Q: What does HSE06 give for a neutral Pd-on-Ni antisite in WPdNi2Ge2 [P4mm] (24-atom cell, from the pure elements) (remark: doubtful: it includes the strain energy of another functional's geometry)?
A: The ΔEf is 0.16 eV.

Task: estimate the rev-vdW-DF2 result for a neutral Ag-on-Pt antisite (AgPt) in CaPt4Ag [F-43m] (vs. pure elements, 24 atoms/cell) (remark: doubtful: it includes the strain energy of another functional's geometry).
Answer: ΔEf 0.82 eV

Task: estimate the HSE06 result for the neutral Sr vacancy (VSr) (4-fold site) in Sr5Pb3F [Fmmm] (vs. pure elements, 36 atoms/cell) (remark: doubtful: it includes the strain energy of another functional's geometry).
Answer: ΔEf 2.37 eV

Task: estimate the PBEsol result for a neutral Mg-on-Pb antisite (MgPb) (site 2 of 2) in MgPb2SnTe4 [P2/m] (vs. pure elements, 32 atoms/cell).
Answer: ΔEf -0.69 eV

Task: estimate the TM result for a neutral N-on-C antisite (NC) in Mg2Zr4CN [P-3m1] (vs. pure elements, 32 atoms/cell) (remark: doubtful: it includes the strain energy of another functional's geometry).
Answer: ΔEf -1.86 eV

Q: What does PBEsol give for the neutral Hg vacancy (VHg) in NaBaHgSb [F-43m] (vs. pure elements, 32 atoms/cell)?
A: The ΔEf is 0.34 eV.

Q: What does r2SCAN give for a neutral Sr-on-Sb antisite (SrSb) in double perovskite Sr2InSbO6 (vs. pure elements, 40 atoms/cell) (remark: doubtful)?
A: The ΔEf is 5.81 eV.

Task: estimate the PET-OMAD-S (machine-learned potential) result for the neutral Pt vacancy (VPt) (site 1 of 3) in Ba2Pt5Ga4 [Fmmm] (vs. pure elements, 33 atoms/cell).
Answer: ΔEf 1.88 eV